- EuRhIr (No. 74): DFT-r2SCAN magnitude of m$_{s}$(Eu) with SOC 6.65 Bohr magnetons, magnitude of m$_{s}$(Rh) with SOC 0.27 Bohr magnetons, magnitude of m$_{s}$(Ir) with SOC 0.37 Bohr magnetons, net spin moment μ$_{S}$ from a spin-orbit calculation 6.27 μB per formula unit
- FeNpBr$_{6}$ (No. 162): r²SCAN+U+rVV10 magnitude of m$_{s}$(Fe) with SOC 3.65 Bohr magnetons, magnitude of m$_{s}$(Np) with SOC 2.85 Bohr magnetons
- VTeSe4 (C2/m): r²SCAN+rVV10 magnitude of m$_{s}$(V) with SOC 1.53 Bohr magnetons, magnitude of m$_{s}$(Se) with SOC 0.12 Bohr magnetons, net spin moment μ$_{S}$ from a spin-orbit calculation 1.12 μB per formula unit
- UReC$_{2}$ (No. 62): DFT-r2SCAN magnitude of m$_{s}$(U) with SOC 0.79 Bohr magnetons, net spin moment μ$_{S}$ from a spin-orbit calculation 0.97 μB per formula unit
- MnSbS$_{2}$Cl (No. 62): r²SCAN+rVV10 magnitude of m$_{s}$(Mn) with SOC 4.31 Bohr magnetons
- Am$_{6}$MoO$_{12}$ (No. 148): DFT-r2SCAN magnitude of m$_{s}$(Am) with SOC 5.06 Bohr magnetons, magnitude of m$_{s}$(Mo) with SOC 0.41 Bohr magnetons, net spin moment μ$_{S}$ from a spin-orbit calculation 35.00 μB per formula unit
- CrW$_{2}$Te$_{2}$Se$_{4}$ (No. 7): r²SCAN+rVV10 magnitude of m$_{s}$(Cr) with SOC 2.84 Bohr magnetons
- Gd$_{3}$OsAl$_{3}$Ge$_{2}$ (No. 189): DFT-r2SCAN magnitude of m$_{s}$(Gd) with SOC 7.04 Bohr magnetons, net spin moment μ$_{S}$ from a spin-orbit calculation 21.30 μB per formula unit
- Ac$_{2}$CoMnO$_{6}$ (No. 225): r²SCAN+U magnitude of m$_{s}$(Co) with SOC 2.50 Bohr magnetons, magnitude of m$_{s}$(Mn) with SOC 2.78 Bohr magnetons, net spin moment μ$_{S}$ from a spin-orbit calculation 6.00 μB per formula unit
- Ni$_{2}$PdPtTe$_{6}$ (No. 146): DFT-r2SCAN magnitude of m$_{s}$(Ni) with SOC 0.32 Bohr magnetons
- Cs$_{2}$U(BO$_{3}$)$_{2}$ (No. 166): r²SCAN+U magnitude of m$_{s}$(U) with SOC 1.59 Bohr magnetons, net spin moment μ$_{S}$ from a spin-orbit calculation 1.89 μB per formula unit
- Yb$_{2}$Ni$_{3}$B$_{6}$ (No. 65): DFT-r2SCAN magnitude of m$_{s}$(Yb) with SOC 0.25 Bohr magnetons
- Cu$_{6}$MnTaS$_{8}$ (No. 115): DFT-r2SCAN magnitude of m$_{s}$(Mn) with SOC 2.27 Bohr magnetons
- BiMg30FeO32 (P4/mmm): r²SCAN+U magnitude of m$_{s}$(Fe) with SOC 2.69 Bohr magnetons, net spin moment μ$_{S}$ from a spin-orbit calculation 3.00 μB per formula unit
- Ba$_{4}$Cr$_{2}$WMoO$_{12}$ (No. 166): r²SCAN+U magnitude of m$_{s}$(Cr) with SOC 2.34 Bohr magnetons, magnitude of m$_{s}$(Mo) with SOC 1.07 Bohr magnetons
- TaNbTe$_{4}$ (No. 187): r²SCAN+rVV10 magnitude of m$_{s}$(Ta) with SOC 0.42 Bohr magnetons, magnitude of m$_{s}$(Nb) with SOC 0.57 Bohr magnetons, net spin moment μ$_{S}$ from a spin-orbit calculation 1.53 μB per formula unit
- americium monophosphide (No. 225): DFT-r2SCAN magnitude of m$_{s}$(Am) with SOC 5.72 Bohr magnetons, magnitude of m$_{s}$(P) with SOC 0.26 Bohr magnetons, net spin moment μ$_{S}$ from a spin-orbit calculation 5.85 μB per formula unit
- BaNiPuS$_{4}$ (No. 2): DFT-r2SCAN magnitude of m$_{s}$(Ni) with SOC 1.20 Bohr magnetons, magnitude of m$_{s}$(Pu) with SOC 4.03 Bohr magnetons
- Tl2WI2Cl4 (C2/m): r²SCAN+U+rVV10 magnitude of m$_{s}$(W) with SOC 1.22 Bohr magnetons
- Ta$_{2}$Cr$_{4}$Zn$_{3}$N$_{3}$ (No. 15): DFT-r2SCAN magnitude of m$_{s}$(Ta) with SOC 0.26 Bohr magnetons, magnitude of m$_{s}$(Cr) with SOC 1.76 Bohr magnetons
- Mn$_{4}$SnSe$_{8}$ (No. 166): DFT-r2SCAN magnitude of m$_{s}$(Se) with SOC 0.15 Bohr magnetons, net spin moment μ$_{S}$ from a spin-orbit calculation 14.05 μB per formula unit
- Ni$_{14}$IrSn (No. 38): DFT-r2SCAN magnitude of m$_{s}$(Ir) with SOC 0.35 Bohr magnetons, net spin moment μ$_{S}$ from a spin-orbit calculation 9.80 μB per formula unit
- HfCo$_{4}$Cu (No. 216): DFT-r2SCAN magnitude of m$_{s}$(Hf) with SOC 0.36 Bohr magnetons, magnitude of m$_{s}$(Co) with SOC 1.69 Bohr magnetons, net spin moment μ$_{S}$ from a spin-orbit calculation 5.63 μB per formula unit
- TlCuMn$_{2}$Cl$_{8}$ (No. 147): r²SCAN+U+rVV10 magnitude of m$_{s}$(Cu) with SOC 0.71 Bohr magnetons, magnitude of m$_{s}$(Mn) with SOC 4.16 Bohr magnetons, net spin moment μ$_{S}$ from a spin-orbit calculation 8.00 μB per formula unit
- Tl3Ce2ScS6 (C2/m): r²SCAN+rVV10 magnitude of m$_{s}$(Ce) with SOC 0.98 Bohr magnetons, net spin moment μ$_{S}$ from a spin-orbit calculation 1.98 μB per formula unit
- RbNpVCl6 (P-31c): r²SCAN+U+rVV10 magnitude of m$_{s}$(Np) with SOC 3.55 Bohr magnetons, magnitude of m$_{s}$(V) with SOC 2.49 Bohr magnetons
- Hf$_{3}$Mn$_{8}$In (No. 156): DFT-r2SCAN magnitude of m$_{s}$(Hf) with SOC 0.22 Bohr magnetons
- K$_{2}$InPuO$_{6}$ (No. 225): r²SCAN+U magnitude of m$_{s}$(Pu) with SOC 1.14 Bohr magnetons
- Hg$_{2}$PdF$_{6}$ (No. 136): DFT-r2SCAN magnitude of m$_{s}$(Pd) with SOC 1.39 Bohr magnetons
- FeNi$_{2}$Pt$_{6}$ (No. 69): DFT-r2SCAN magnitude of m$_{s}$(Fe) with SOC 3.46 Bohr magnetons, magnitude of m$_{s}$(Ni) with SOC 1.03 Bohr magnetons, magnitude of m$_{s}$(Pt) with SOC 0.35 Bohr magnetons, net spin moment μ$_{S}$ from a spin-orbit calculation 7.33 μB per formula unit
- MnFeSb (F-43m): DFT-r2SCAN magnitude of m$_{s}$(Mn) with SOC 3.94 Bohr magnetons, magnitude of m$_{s}$(Fe) with SOC 2.06 Bohr magnetons, net spin moment μ$_{S}$ from a spin-orbit calculation 2.00 μB per formula unit
- TiNb$_{2}$Sn (No. 131): DFT-r2SCAN magnitude of m$_{s}$(Ti) with SOC 0.69 Bohr magnetons, net spin moment μ$_{S}$ from a spin-orbit calculation 1.18 μB per formula unit